Task: estimate the LDA result for AgZnAlSe3 (Cm, #8).
Answer: directionally averaged hole effective mass (harmonic mean) 0.815 m0

Q: What does r²SCAN give for MgCdS2 (P-4m2, #115) (-2.4% biaxial strain in the (001) plane)?
A: The unit-cell parameter a is 3.988 Å, the lattice parameter c is 5.936 Å, the calculated density is 3.532 g/cm³, the avg. NN distance rNN is 2.462 Å, the shortest bond length from Mg to its first coordination sphere is 2.438 Å and the largest Mg–ligand distance in the first coordination shell is 2.438 Å.

Task: estimate the GGA-PBEsol result for CoMoF6 (R-3, #148) (remark: not the ground state).
Answer: isotropic shear modulus μ (Hill approximation) 19.19 GPa, isotropic Young's modulus in the Voigt–Reuss–Hill (VRH) scheme 46.43 GPa, elastic stiffness constant C11 47.70 GPa, elastic stiffness constant C12 2.30 GPa, elastic stiffness constant C13 25.11 GPa and elastic stiffness constant C33 55.12 GPa

Q: What does MACE-MPA-0 (machine-learned potential) give for Si2GeO6 (Cc)?
A: The volume is 13.9 Å^3/atom.